First-principles data

4H-SiC in P63mc, Se atom occupying a C lattice site (Se_C), hexagonal C site, spin moment 0 μB in charge state +2 and 1 μB in charge state +1 by HSE06 (remark: such barriers missed their lab check, and real ones can be far lower) -> classical barrier for hole capture at charge state +1 (configuration-coordinate diagram) 1.48 eV
gas-phase ligand-exchange reaction TiBr4 + SiH2Cl2 → TiHBr3 + SiHBrCl2 by transition-state theory with Eckart tunneling on r2SCAN-D4//ωB97X-D3(BJ) (remark: not checked against measurements; part of the path wasn't followed, so the barrier may be higher) -> log₁₀[k∞(100 °C)/(cm³ molec⁻¹ s⁻¹)] -29.6, log₁₀[k∞(200 °C)/(cm³ molec⁻¹ s⁻¹)] -26.5, log₁₀[k∞(300 °C)/(cm³ molec⁻¹ s⁻¹)] -24.4, log₁₀[k∞(400 °C)/(cm³ molec⁻¹ s⁻¹)] -22.9
single Ir adatom at a B-type step on Ir(111) with W in every other edge site by r2SCAN+rVV10 (remark: this method missed its lab check on barriers; the added element's arrangement is assumed) -> Ea for hopping on the upper terrace 0.547 eV, diffusion barrier for hopping along the lower step edge 1.254 eV, downhill hopping barrier across the step, from the upper edge 0.309 eV, excess energy of the hop-down transition state over the terrace-hop transition state -0.918 eV, exchange barrier for interlayer transport down the step, measured from the upper-edge site 0.769 eV, Ehrlich-Schwoebel (ES) barrier, exchange mechanism, as descent saddle minus terrace saddle -0.458 eV
Mo(110), with half a layer of O in threefold hollows (2×1), S atom (in F3S; bonded to 3 F, and to O of the surface) of reacted SF6 (split into F3S (on O) and 3 × F (on Mo)), coverage 0.89 per nm² by r2SCAN ΔSCF on r2SCAN+rVV10 geometries (remark: not checked against measurements; other products may be lower) -> S 2p3/2 binding energy shift relative to S bonded to 6 F in gas-phase SF6, with the work function of the adsorbate-free surface added -6.78 eV, initial-state S 2p3/2 binding energy shift (vs. S bound to 6 F in gaseous SF6, work function of the adsorbate-free surface added) -2.60 eV, relaxation contribution to the S 2p3/2 chemical shift relative to S bonded to 6 F in the free SF6 molecule, after addition of the adsorbate-free substrate's work function -4.18 eV
gas-phase dissociation Se(OEt)2⁻ → Se(OEt)⁻ + OEt by ωB97M-V//ωB97X-D3(BJ) (remark: not checked against measurements; a structure keeps a stray imaginary mode) -> energy of dissociation at 0 K 1.30 eV
5-cation-layer CeO2(111) slab (fluorite, Fm-3m) in vacuum, 1 H2O adsorbed on each surface per 51 Å² cell by one-shot HSE06 on r2SCAN+rVV10 orbitals and geometries (remark: not checked against measurements; sensitive to the arrangement of H; the k-mesh can miss a band edge) -> mean ionization potential (IP) of the top and bottom surfaces 7.22 eV
zinc-blende ZnSe in F-43m, interstitial Fe by r2SCAN with HSE06 band edges (remark: a lower state may be missing; less sure for a partly filled d or f shell; the host's gap may be too narrow) -> (+1/+2) thermodynamic transition level above the valence band edge 0.95 eV, (+1/+2) thermodynamic transition level below the conduction band edge 1.47 eV, (0/+1) thermodynamic transition level above the valence band edge 2.38 eV, (0/+1) thermodynamic transition level below the conduction band edge 0.04 eV
Ta in Im-3m, Na diffusion via vacancies, substituting for Ta, as a complex with a vacant Ta site by r2SCAN (remark: this method missed its lab check on differences between solutes) -> diffusion activation energy at the equilibrium vacancy concentration 3.48 eV, activation energy of diffusion at a fixed vacancy concentration 0.31 eV
O-terminated TiN(111) with 1 ML O on the sites of the next N layer and H on 1/3 of the O atoms, reaction O-H* + Si(nPr)(OMe)3 → O-Si(nPr)(OMe)2* + MeOH (Si(nPr)(OMe)3 = trimethoxy(propyl)silane), cell footprint 0.93 nm² by rev-vdW-DF2//r2SCAN+rVV10 (remark: r2SCAN+rVV10 missed its lab check on barriers) -> saddle-point energy relative to the isolated reactants -0.19 eV
vacuum-separated HfO2 (101) slab containing 8 cation planes and constructed from the non-centrosymmetric orthorhombic structure (space group Pca2_1), [001] polar axis, 1×2 in-plane cell, 1 F⁻ per 73 Å² cell added to the positive side, each paired with one F replacing O on the negative side by r2SCAN+rVV10 (remark: not checked against measurements) -> average bond length of 2-fold coordinated F at the positive polar surface 2.20 Å, mean net Bader charge of F coordinated to 2 metal atoms at the positive polar face -0.76 e, average bond length of 2-fold coordinated O at the positive polar surface 1.99 Å, mean net Bader charge of O coordinated to 2 metal atoms at the positive polar face -1.25 e, average bond length of 3-fold coordinated O at the positive polar surface 2.12 Å, mean net Bader charge of O coordinated to 3 metal atoms at the positive polar face -1.32 e
Cl adatom on the clean buckled-dimer Ge(100)-p(2×2) surface, surface coverage 0.78 /nm² by r2SCAN+rVV10 -> sum of the net atomic Bader charges over the adsorbate -0.58 e, adsorption-induced vacuum level shift 0.28 eV, absolute value of the Hirshfeld magnetic moment on the adsorbate 0.00 Bohr magnetons
dipolar dissociation (DD) channel e⁻ + SiHBrI → H⁻ + [SiBrI]⁺ + e⁻ (gas phase) by PBE0-D3(BJ)//ωB97X-D3(BJ) (remark: not checked against measurements) -> thermodynamic threshold energy at 0 K 10.35 eV